compound, symmetry, system, method, remark, result
V₂NiPt₂Pd, "Pmm2, #25", -, vdW-DF-cx, -, density of electronic states g(E) within roughly 0.4 eV on either side of the Fermi level 0.791 states/eV per atom
YLi₅F₈, "I4̄m2, #119", constrained to the LaLi₅F₈ lattice, SevenNet-l3i5 (machine-learned potential), without LO-TO splitting, highest Γ-point phonon frequency 480 cm^-1
ScIrRhGa, I-4m2, -, MACE-MPA-0 (machine-learned potential), -, mean atomic volume 15.2 Å³ per atom
Cd₃Mg₃S₄Te₂, "P3m1, #156", -, HSE06, -, me* 0.20 m_0
Al₂ZrO₅, "Cmcm, #63", -, rigid-ion Morse (force field), -, lowest zone-centre optic mode frequency (negative when imaginary) 105.1 cm^-1
AgFe2IO6, R3, -, r²SCAN, doubtful: two programs disagree under PBEsol, me* 8.11 m_0
FrKBr2, R-3m, -, HSE06, -, calculated smallest direct gap 5.073 eV
CaNiCu4, P-6m2, -, r²SCAN, -, ρph(300 K) in the ab plane 7.473 μΩ-cm; c-axis ρe-ph at 300 K 6.928 μΩ-cm; e-ph coupling constant 0.154; mean free path le of conduction electrons at 300 K 19.92 nm
Hf₂As₃S, "P4mm, #99", -, LDA, -, formation enthalpy -1.01 eV atom⁻¹
Ti₂AgCu, "P4mm, #99", -, PBEsol, -, formation enthalpy -0.10 eV atom⁻¹
As₂Al₂N₃P, "Pmm2, #25", -, r²SCAN, -, mean atomic volume 14.2 Å³ per atom
TaNb₂Cr₂Mo, "Cmmm, #65", "(010) biaxial strain, ε = -2.4%", r²SCAN, -, mean atomic volume 15.0 Å³ per atom
CuPt₇Ge₂, "Cm, #8", -, r²SCAN, -, mean atomic volume 15.8 Å³ per atom
TiVGe, "P4/nmm, #129", -, PBEsol, -, "Drude plasma energy ħω_p averaged over directions 3.790 eV; ωp (basal plane) 4.187 eV; bare c-axis plasma frequency ωp,c 2.835 eV; orientation-averaged ρλ product 13.59 10⁻¹⁶ Ω m²; ρ0λ within the basal plane 11.69 10⁻¹⁶ Ω m²; product of resistivity and electron mean free path along the c direction 20.14 10⁻¹⁶ Ω m²"
BiAlS₃, "P2₁/m, #11", -, MACE-MPA-0 (machine-learned potential), -, arithmetic mean of the Voigt and Reuss shear moduli 21.09 GPa; polycrystalline Young's modulus (Hill) 54.52 GPa; νH 0.293; vL (polycrystal) 3.927 km s⁻¹; polycrystalline transverse sound velocity 2.126 km s⁻¹; Debye temperature from elastic constants 246.1 K
Al₃NAs₂, "I4̄m2, #119", under uniaxial strain of -1.5% in the [110] direction, HSE06, -, calculated band-gap energy 0.86 eV